Calculated properties

compound; space group; system; functional; remark; result
Sr3Pt4Ge2; C2/m; Ba substituting for Sr (12-fold site), 1 in 9; WC; doubtful: it includes the strain energy of another functional's geometry; substitution energy 0.09 eV
In1 Pd2 Sr5; Fmmm; Ca atom occupying a Sr lattice site (3-fold site), sublattice concentration 1/20; PET-OMAD-S (machine-learned potential); -; substitution energy -0.05 eV
Hf2ZrSnO8; P-42m; -; r²SCAN; -; "density 8.704 g/cm³; mean distance to the nearest neighbour 2.053 Å; lattice constant c 5.124 Å; mean distance from Zr to its 8 nearest neighbours 2.215 Å; mean distance from Hf to its 8 nearest neighbours 2.204 Å"
O2 Pb1; Pnma; (1 0 0) facet, 4.1 Å slab; HSE06; -; theoretical smallest direct gap 1.229 eV
Ni5Al; P-62m; (10-10) surface, 14.9 Å film; r²SCAN; -; work function 4.30 eV
As3 Ga5 P1 Sb1; Cm; Sn atom occupying a Sb lattice site, sublattice concentration 1/5; r2SCAN+SOC; doubtful: it includes the strain energy of another functional's geometry; substitution energy 0.93 eV
Hf3 Si2; P4/mbm; Y atom occupying a Hf lattice site (6-fold site), sublattice concentration 1/18; LDA; -; density of states within about 0.4 eV of the Fermi level 0.695 states/eV per atom
Bi1 Mg6 Sn5; Immm; -; PET-OMat-S (machine-learned potential); -; volume 24.6 Å³ per atom
B2 Ga1 Ir5 Mg2; P4/mbm; Zn atom occupying a Ga lattice site, sublattice concentration 1/4; r2SCAN+rVV10; -; density of states within about 0.4 eV of the Fermi level 0.284 states/eV per atom
Ca1 Ga1 Sc1 Zn1; -; (110) surface slab, about 7 Å thick, with lanthanum in place of the outermost calcium; r²SCAN; -; density of states within about 0.2 eV of the Fermi level 0.837 states/eV per atom
Ga1 K1 Po2; I4/mcm; -; optB88-vdW; doubtful: it includes the strain energy of another functional's geometry; formation energy -0.60 eV per atom
Cd3 Hg3 S5 Se1; P1; In atom occupying a Hg lattice site (site 1 of 3), sublattice concentration 1/9; PBEsol; -; substitution energy -0.52 eV